First-principles data

Compound	Space group	System	Method	Remark	Result
monoclinic ZrO2	P21/c	Al on Zr's site next to interstitial F, charge -1, spin 1/2, about C1 symmetry, nucleus: O with 1 O at 2.07 Å and 3 Zr at 2.21 to 2.26 Å, part of the defect and with the most spin	PBEsol on HSE06 geometries	this charge is never the stable one	¹⁷O Fermi contact term -35.9 MHz; anisotropic part b of the ¹⁷O hyperfine interaction (A∥ = a_iso + 2b) -83.7 MHz; electric quadrupole interaction constant eQV_zz/h of O-17 -7.36 MHz; net unpaired spin inside the atomic Voronoi polyhedron 0.539 electrons
HZO	Pc	Ta on the Hf site neighboring Mg on the Hf site, polar orthorhombic phase, Hf and Zr in alternate (001) planes, charge -2, spin 1/2, about C1 symmetry, nucleus: O with 1 Ta at 2.05 Å, 1 Zr at 2.13 Å and 1 Hf at 2.16 Å, 2.05 Å from the atom with the most spin	r2SCAN on HSE06 geometries	in a test radical the isotropic part was over 25% off the all-electron value	¹⁷O Fermi contact term 0.08 MHz; anisotropic part b of the ¹⁷O hyperfine interaction (A∥ = a_iso + 2b) -2.78 MHz
α-Al2O3	R-3c	Pt on Al's site, charge 0, spin 1/2, about C1 symmetry, nucleus: O with 3 Al at 1.86 to 2.04 Å and 1 Pt at 2.03 Å, 2.03 Å from the atom with the most spin	PBEsol on HSE06 geometries	-	¹⁷O Fermi contact term -16.8 MHz; anisotropic part b of the ¹⁷O hyperfine interaction (A∥ = a_iso + 2b) -4.06 MHz; electric quadrupole interaction constant eQV_zz/h of O-17 -4.34 MHz; net unpaired spin inside the atomic Voronoi polyhedron 0.021 electrons
monoclinic hafnium oxide	-	Zr on the Hf site neighboring In on the Hf site, charge +1, spin 1, about C1 symmetry, nucleus: O with 3 Hf at 2.10 to 2.15 Å and 1 O at 2.32 Å, 5.05 Å from the atom with the most spin	DD-PBE0 on HSE06 geometries	-	¹⁷O Fermi contact term -23.4 MHz; anisotropic part b of the ¹⁷O hyperfine interaction (A∥ = a_iso + 2b) -26.7 MHz; electric quadrupole interaction constant eQV_zz/h of O-17 -5.10 MHz; net unpaired spin inside the atomic Voronoi polyhedron 0.327 electrons
rutile titanium dioxide	-	Ir on the Ti site, charge +2, spin 3/2, about D2h symmetry, nucleus: O with 3 Ti at 1.93 to 2.00 Å, 4.56 Å from the atom with the most spin, mean of 8 alike	PBEsol on HSE06 geometries	-	¹⁷O Fermi contact term -0.18 MHz; anisotropic part b of the ¹⁷O hyperfine interaction (A∥ = a_iso + 2b) -0.49 MHz; net unpaired spin inside the atomic Voronoi polyhedron 0.008 electrons